First-principles data

CaN₂Ti (space group Pmmn, orthorhombic), (100)-oriented surface, 7.2 Å thick layer by DFT-PBEsol → surface energy 1.28 J/m2
FePt₂ (space group P6₃/mmc, hexagonal), (112̄0)-oriented surface, 8.6 Å thick layer by HSEsol (remark: doubtful: it includes the strain energy of another functional's geometry) → surface energy 1.92 J/m2
Ca₂Fe₂Ge₂N (space group C2/m, monoclinic), (010)-oriented surface, 5.9 Å thick layer by WC (remark: doubtful: it includes the strain energy of another functional's geometry) → surface energy 1.78 J/m2
CoNi₂Zn (space group I4/mmm, tetragonal), (100)-oriented surface, 3.5 Å thick layer by DFT (r2SCAN) → surface energy 2.02 J/m2
Pb₄Se₂SnTe₃ (space group C2/m, monoclinic), (010)-oriented surface, 8.9 Å thick layer by HISS (remark: doubtful: it includes the strain energy of another functional's geometry) → surface energy 0.21 J/m2
Ba₃Ga₂Ge₂ (space group Immm, orthorhombic), (010)-oriented surface, 12.4 Å thick layer by hybrid DFT (HSE06) (remark: doubtful: it includes the strain energy of another functional's geometry) → surface energy 0.82 J/m2
PdSr₂ (space group I4/mcm, tetragonal), (101)-oriented surface, 10.1 Å thick layer by DFT (LDA) → surface energy 0.72 J/m2
Cu₄IrNi (space group P4/mmm, tetragonal), (101)-oriented surface, 10.1 Å thick layer by BEEF-vdW (remark: doubtful: it includes the strain energy of another functional's geometry) → surface energy 1.74 J/m2
ordered MoGe₀.₅Si₁.₅ (space group P4mm, tetragonal), (110)-oriented surface, 6.8 Å thick layer by MACE-MPA-0 (machine-learned potential) → surface energy 1.88 J/m2
Cu₂GeHgSTe₃ (space group Cm, monoclinic), (010)-oriented surface, 8.5 Å thick layer by DFT-PBEsol → surface energy 0.41 J/m2
P₂W (space group C2/m, monoclinic), (010)-oriented surface, 4.7 Å thick layer by SOGGA (remark: doubtful: it includes the strain energy of another functional's geometry) → surface energy 2.26 J/m2
SrHN (space group Pnma), (001) surface, 11.1 Å film by hybrid DFT (HSE06) → surface energy 0.41 J/m2
NiAu4Sn10 (space group R-3m), (10-11) surface, 7.9 Å film by WC (remark: doubtful: it includes the strain energy of another functional's geometry) → surface energy 0.75 J/m2
CoPtZr₄ (space group P4/mcc, tetragonal), (101)-oriented surface, 8.3 Å thick layer by DFT (r2SCAN) → surface energy 1.83 J/m2
NbIr4Al5 (space group P4/mmm), (110) surface, 8.4 Å film by r²SCAN+SOC (remark: doubtful: it includes the strain energy of another functional's geometry) → surface energy 2.11 J/m2
IrNi₂ (space group I4/mmm, tetragonal), (001)-oriented surface, 10.3 Å thick layer by rVV10 (remark: doubtful: it includes the strain energy of another functional's geometry) → surface energy 2.37 J/m2